DFT results

Calculations on a film, in (001) orientation, of Hg1 Na1 (thickness: approx. 8 Å) with DFT (PBE) yield an average DOS within approximately ±0.2 eV of the Fermi level of 0.449 states/eV per atom.

Calculations on the (101) surface of CuO (copper monoxide) (P42/mmc, No. 131) (thickness t = 5.0 Å) with BLYP+U yield an average DOS within approximately ±0.2 eV of the Fermi level of 0.450 states/eV per atom.